{"compound": "hexagonal RuY6Sb2(10-10)", "space_group": "#189", "system": "film thickness 7.0 Å", "method": "r2SCAN meta-GGA", "WF [eV]": 2.97}
{"compound": "Zr4MnRh3", "space_group": "P4/mmm", "system": "Ta substituting for Zr (8-fold site), 1 in 16", "method": "r2SCAN meta-GGA", "density of electronic states g(E) within roughly 0.4 eV on either side of the Fermi level [states/eV per atom]": 0.739}
{"compound": "trigonal CoCl3", "space_group": "#162", "system": "2D sheet, N = 2 layers", "method": "DFT-LDA", "calculated electronic band gap [eV]": 0.89}
{"compound": "trigonal silver fulminate (AgNCO)", "space_group": "#148", "method": "rSCAN", "calculated widest gap in the density of states around EF [eV]": 3.308, "calculated highest occupied to lowest unoccupied eigenvalue gap [eV]": 3.308}
{"compound": "HfZr3C2N2", "space_group": "Pmm2", "system": "Nb substituting for Zr (site 3 of 3), 1 in 12", "method": "HSE06 hybrid DFT", "density of electronic states g(E) within roughly 0.4 eV on either side of the Fermi level [states/eV per atom]": 0.214}
{"compound": "cubic GaCuZr", "space_group": "#216", "system": "neutral Zr vacancy (V_Zr), pure-element reservoirs, 48-atom supercell", "method": "DFT (PBEsol)", "E_form [eV]": 3.98}
{"compound": "tetragonal AlIn2N3(100)", "space_group": "#119", "system": "film thickness 8.4 Å", "method": "HSE06 hybrid DFT", "E_vac − E_CBM [eV]": 4.20}
{"compound": "orthorhombic ZnFrI3", "space_group": "#36", "method": "PET-MAD-S 1.6+D3(BJ) (machine-learned potential)", "compression modulus [GPa]": 11}
{"compound": "hexagonal Ga9Fe2La", "space_group": "#191", "system": "neutral Ga vacancy (V_Ga) (10-fold site), calculated in a cell of 24 atoms", "method": "r2SCAN meta-GGA", "density of electronic states g(E) within roughly 0.4 eV on either side of the Fermi level [states/eV per atom]": 0.509}
{"compound": "rhombohedral Cu2NiMg4", "space_group": "#166", "method": "SevenNet-l3i5 (machine-learned potential)", "elastic stiffness coefficient c44 [GPa]": 19.28, "Hill-averaged Poisson ratio": 0.356, "longitudinal sound speed in the polycrystalline material [km s⁻¹]": 4.699, "vt (polycrystal) [km s⁻¹]": 2.222, "θD from the mean sound velocity [K]": 288.9}
{"compound": "orthorhombic BiIn4AgNi6", "space_group": "#44", "system": "Au dopant on a Ni site (Au_Ni) (site 1 of 2), on 1 of 18 sublattice sites", "method": "DFT-LDA", "density of electronic states g(E) within roughly 0.4 eV on either side of the Fermi level [states/eV per atom]": 0.559}
{"compound": "alpha-RbN3", "space_group": "I4/mcm", "system": "Ba substituting for Rb, 1 in 8", "method": "HSE06 hybrid DFT", "calculated widest gap in the density of states around EF [eV]": 5.005, "calculated highest occupied to lowest unoccupied eigenvalue gap [eV]": 0.000}
{"compound": "rhombohedral CoCu3", "space_group": "#166", "method": "MACE-MPA-0 (machine-learned potential)", "volume per atom [A^3/atom]": 11.7}
{"compound": "monoclinic SnMnSe4", "space_group": "#10", "system": "2D sheet, 1 ML", "method": "PBEsol+SOC", "density of electronic states g(E) within roughly 0.2 eV on either side of the Fermi level [states/eV per atom]": 0.227, "maximum local spin moment [μ_B]": 3.007, "highest atom-resolved orbital moment mL in absolute value [μ_B]": 0.037}
{"compound": "PtPd3In4", "space_group": "R3", "system": "neutral Pd-on-In antisite (next to 6 In, 6 Pd and 1 Pt), 32-atom cell, from the pure elements", "method": "vdW-DF", "remark": "doubtful: it includes the strain energy of another functional's geometry", "E_form [eV]": 0.48}
{"compound": "monoclinic ZnGePAs(010)", "space_group": "#9", "system": "film thickness 15.7 Å", "method": "r2SCAN+D3(BJ)", "E_vac − E_CBM [eV]": 4.57}